At the r2SCAN+rVV10 level, SbAs3Te6 (space group Cm) shows a D_calc of 6.07 g/cm^3, a decomposition energy ΔEd (compound minus competing phases) of 12 meV per atom and a cohesive energy (E_coh) of 2.73 eV/atom.
At the DFT (r2SCAN) level, RbS8Sc5 (space group C2/m, #12) shows a D_calc of 2.95 g/cm^3, a decomposition energy ΔEd (compound minus competing phases) of 3 meV per atom and a cohesive energy (E_coh) of 5.34 eV/atom.
According to DFT (r2SCAN), Eu2Ga3Ir (space group Cm, #8) has a D_calc of 9.07 g/cm^3, a decomposition energy ΔEd (compound minus competing phases) of 54 meV per atom, a cohesive energy (E_coh) of 3.97 eV/atom and an electronic DOS g(EF) of 0.86 per eV per atom.
At the DFT (r2SCAN) level, O6Se2Zr (space group P21/c, #14) shows a D_calc of 3.25 g/cm^3 and a cohesive energy (E_coh) of 4.84 eV/atom. In experiments on O6Se2Zr (phase not stated), the density is 4.3 g/cm³.
At the r2SCAN+U level, FeVMoO7 (space group P-1) shows a D_calc of 3.63 g/cm^3 and a decomposition energy ΔEd (compound minus competing phases) of 7 meV per atom.
At the DFT (r2SCAN) level, AlNbNi (space group Imma, #74) shows a D_calc of 7.06 g/cm^3, a decomposition energy ΔEd (compound minus competing phases) of -14 meV per atom, a cohesive energy (E_coh) of 5.39 eV/atom and an electronic DOS g(EF) of 0.53 per eV per atom.
At the DFT (r2SCAN) level, B2CoMo2 (space group Immm, #71) shows a D_calc of 8.93 g/cm^3, a decomposition energy ΔEd (compound minus competing phases) of -8 meV per atom, a cohesive energy (E_coh) of 6.13 eV/atom and an electronic DOS g(EF) of 0.52 per eV per atom.
According to DFT (r2SCAN), BaBeFO4P (space group Cc, #9) has a D_calc of 4.34 g/cm^3, a decomposition energy ΔEd (compound minus competing phases) of -19 meV per atom and a cohesive energy (E_coh) of 5.86 eV/atom. When BaBeFO4P (babefphite) is measured, the density is 4.31 g/cm³.
At the DFT (r2SCAN) level, Sc5Se2 (space group C2/c, #15) shows a D_calc of 4.12 g/cm^3, a decomposition energy ΔEd (compound minus competing phases) of 78 meV per atom, a cohesive energy (E_coh) of 4.57 eV/atom and an electronic DOS g(EF) of 0.94 per eV per atom.
At the DFT (r2SCAN) level, C15 Co2Ta (space group Fd-3m, #227) shows a D_calc of 12.89 g/cm^3, a decomposition energy ΔEd (compound minus competing phases) of 34 meV per atom, a cohesive energy (E_coh) of 5.91 eV/atom and an electronic DOS g(EF) of 0.68 per eV per atom. Experiment gives Co2Ta (α, MgZn2 type, P63/mmc) a density of 12.73 g/cm³ (X-ray density, X-ray diffraction).
According to DFT (r2SCAN), AuBe5-type Ni5Zr has a D_calc of 8.70 g/cm^3, a decomposition energy ΔEd (compound minus competing phases) of 0 meV per atom, a cohesive energy (E_coh) of 5.11 eV/atom and an electronic DOS g(EF) of 0.67 per eV per atom.
According to DFT (r2SCAN), Nb6PdPt (space group Pm-3, #200) has a D_calc of 10.30 g/cm^3, a decomposition energy ΔEd (compound minus competing phases) of 24 meV per atom, a cohesive energy (E_coh) of 6.36 eV/atom and an electronic DOS g(EF) of 1.06 per eV per atom.
At the DFT (r2SCAN) level, AsLiO3 (space group R3c, #161) shows a D_calc of 5.07 g/cm^3, a decomposition energy ΔEd (compound minus competing phases) of 146 meV per atom and a cohesive energy (E_coh) of 4.16 eV/atom. In experiments on AsLiO3 (C2/c), the density is 3.66 g/cm³ (single crystal, pycnometry).
According to DFT (r2SCAN), C2SiTi4 (space group P63/mmc, #194) has a D_calc of 4.44 g/cm^3, a decomposition energy ΔEd (compound minus competing phases) of 130 meV per atom, a cohesive energy (E_coh) of 6.31 eV/atom and an electronic DOS g(EF) of 0.48 per eV per atom.
At the DFT (r2SCAN) level, Cr5B3 (space group I4/mcm) shows a D_calc of 6.73 g/cm^3, a decomposition energy ΔEd (compound minus competing phases) of 39 meV per atom, a cohesive energy (E_coh) of 4.78 eV/atom and an electronic DOS g(EF) of 0.70 per eV per atom.
At the r2SCAN+rVV10 level, AsNaS4Sr (space group Ama2, #40) shows a D_calc of 3.04 g/cm^3, a decomposition energy ΔEd (compound minus competing phases) of -25 meV per atom and a cohesive energy (E_coh) of 3.78 eV/atom.
At the r2SCAN+rVV10 level, orthorhombic AsCsH2O4 shows a D_calc of 3.67 g/cm^3, a decomposition energy ΔEd (compound minus competing phases) of -11 meV per atom and a cohesive energy (E_coh) of 3.99 eV/atom. In experiments on AsCsH2O4 (I-42d), the density is 3.53 g/cm³ (single crystal).
At the r2SCAN+U level, CrO4V (space group Cmmm, #65) shows a D_calc of 4.78 g/cm^3, a decomposition energy ΔEd (compound minus competing phases) of 83 meV per atom and an electronic DOS g(EF) of 0.27 per eV per atom.
At the hybrid DFT (HSE06) level, Cr2CuO4 (space group I41/amd, #141) shows a D_calc of 5.38 g/cm^3. As measured, it has a density of 5.4 g/cm³ (tetragonal, 298 K).
According to optB86b-vdW, BiGa2Sb (space group I-42d, #122) has a D_calc of 6.32 g/cm^3, a decomposition energy ΔEd (compound minus competing phases) of 29 meV per atom and an electronic DOS g(EF) of 0.04 per eV per atom.
According to DFT (r2SCAN), Sr2NdRuO6 (space group Pc) has a D_calc of 5.99 g/cm^3 and a decomposition energy ΔEd (compound minus competing phases) of 36 meV per atom.
According to DFT (r2SCAN), Fe5Ga (space group C2/m, #12) has a D_calc of 8.07 g/cm^3, a decomposition energy ΔEd (compound minus competing phases) of -5 meV per atom, a cohesive energy (E_coh) of 4.45 eV/atom and an electronic DOS g(EF) of 0.47 per eV per atom.
According to DFT (r2SCAN), Hg2SnTh (space group P4/mmm, #123) has a D_calc of 12.03 g/cm^3, a decomposition energy ΔEd (compound minus competing phases) of -1 meV per atom, a cohesive energy (E_coh) of 2.91 eV/atom and an electronic DOS g(EF) of 0.43 per eV per atom.
According to DFT (r2SCAN), La2Rh2Sn (space group C2/c, #15) has a D_calc of 8.51 g/cm^3, a decomposition energy ΔEd (compound minus competing phases) of 6 meV per atom, a cohesive energy (E_coh) of 5.28 eV/atom and an electronic DOS g(EF) of 0.68 per eV per atom.